We ran DFT-HSE06 on Os at an interstitial site (Os_i) in elemental silicon (minimum-energy configuration at every charge state) and found that its one third of the trace of the isotropic elastic dipole tensor, Tr(P)/3, in the 0 charge state (positive if the defect expands the lattice) is 0.8 eV. We ran r²SCAN+rVV10 on 2L-HfS2 (antiparallel, AbC AcB → AbC BaC sliding) (2 GPa out-of-plane compression, bottom-to-top site notation, anions capitalized) (remark: not checked against measurements) and found that its 2D elastic stiffness c11 (single layer) is 90.8 N/m and its 2D elastic stiffness c12 (single layer) is 16.0 N/m. When an antiparallel bilayer of SnS2 in AbC AcB stacking (at -2% biaxial strain, sites lettered from the bottom, anions in capitals) is calculated with r²SCAN+rVV10 (remark: not checked against measurements), the VBM energy at 0.27 of the Γ→M path referenced to the vacuum level above is -6.913 eV, the layer-resolved VBM weight (layer 1, numbered bottom to top) is 53 %, the layer-resolved VBM weight (layer 2, numbered bottom to top) is 47 %, the vacuum-aligned CBM at M (top-side vacuum reference) is -5.142 eV, the contribution of layer 1 from the bottom to the conduction band minimum is 41 % and the contribution of layer 2 from the bottom to the conduction band minimum is 59 %. When an O atom (bonded to 2 In, 1 Ga and 1 Zn; 3.95 Å from the defect) at an O vacancy holding one H (charge -1; as H on metal; the missing O was bonded to 4 In; nearest metals In at 1.9 Å, In at 2.0 Å, In at 2.5 Å, In at 2.7 Å and Ga at 3.6 Å) in amorphous InGaZnO4 of low density (5.53 g/cm³) is calculated with HSE06 on r²SCAN geometries (remark: such values missed their lab check; a learned potential made the glass; metals trap two of the electrons, and in HSE06 such forms are almost never as stable as charge +1; includes a lasting rearrangement of the glass; the sign means little, as η is near 1), the ¹⁷O NMR quadrupolar coupling parameter C_Q is 2.69 MHz. We ran DFT-r2SCAN on an O atom (bonded to 1 In and 2 Ga; 3.27 Å from the defect) at interstitial H (charge +1; as a hydroxyl; nearest metals Ga at 2.5 Å, Ga at 2.5 Å, Ga at 2.7 Å, Ga at 3.3 Å and Ga at 3.5 Å) in amorphous In-Ga oxide (In:Ga = 1:2) (remark: such values missed their lab check; a learned potential made the glass) and found that its ¹⁷O NMR quadrupolar coupling parameter C_Q is 5.00 MHz and its quadrupolar asymmetry parameter η_Q is 0.22. We ran r²SCAN+rVV10 on the previously bare (111) facet of bixbyite-phase In2O3 on which O atoms at an areal density of 3.4 nm⁻² have each been replaced with 2 F (periodic surface cell, 1.78 nm² in area) (remark: a rebuilt layer, which a real surface needn't reach) and found that its mean atoms-in-molecules (AIM) charge by Bader partitioning for added F with In coordination number 2 is -0.77 e and its r(F-In), average bond length for added F atoms bonded to 2 In is 2.183 Å. We ran DFT-PBEsol on a supported Ag_5 cluster on hydroxylated α-Al2O3(0001) at a bridging-OH density of 15.3 nm⁻² (minimum-energy configuration found, non-reacted with the surface) (remark: the same calculation in r2SCAN+rVV10 missed its lab check) and found that its average adatom–adatom binding energy per atom of the cluster, isolated-adatom reference (positive = attractive) is 1.23 eV, its E_(N−1) + E_1 − E_N (adsorbed clusters and isolated adatom) is 1.37 eV, its energy per metal atom referenced to the bulk phase of the metal is 1.40 eV, its average energy per atom needed to remove all atoms of the cluster from the surface to vacuum as free atoms is 1.69 eV and its energy required to break up into separate 3- and 2-atom clusters on the surface is 1.39 eV. When C4H2(g) dissociating to CHCC(g) and CH(g) (parent molecule: butadiyne) is calculated with CCSD(T)//ωB97X-D3(BJ) (remark: not checked against measurements), the energy required to break the bond at T = 0 K is 8.73 eV.